Simulation summary

| formula | method | spacing [Å] |
|---|---|---|
| Bi(0001) on ZrO2(001) (baddeleyite structure) | r2SCAN+rVV10 | 2.28 |